{"formula": "Ru-Ni compound RuNi", "sg": "No. 166", "xc": "PBEsol", "electronic density of states near the Fermi level (within about 0.2 eV) [states/eV per atom]": 1.484, "avg. Fermi velocity v_F [10⁵ m/s]": 3.086, "unscreened plasma energy averaged over polarisation directions [eV]": 6.505, "in-plane Drude plasma frequency [eV]": 6.990, "ħω_p,c [eV]": 5.405, "⟨ρλ⟩ (orientational average) [10⁻¹⁶ Ω m²]": 4.711}
{"formula": "hafnium zirconium titanium oxide (HfZrTiO₆)", "sg": "No. 156", "xc": "LDA", "calculated direct gap E_g,dir [eV]": 2.054}
{"formula": "cubic perovskite SrNbO₃", "case": "-0.5% biaxial strain in the (001) plane", "xc": "PBE", "D_calc [g cm⁻³]": 5.702, "⟨d_NN⟩ [Å]": 2.191, "minimum first-shell distance around Sr [Å]": 2.858, "maximum distance from Sr to its first-shell neighbors [Å]": 2.870, "lattice strain Δd/d_0 of the (001) planes [%]": 0.322}
{"formula": "barium aluminum hafnium oxide (BaAl₂HfO₆)", "sg": "No. 123", "xc": "r2SCAN", "hole eff. mass (directional harmonic avg.) [m_e]": 2.015}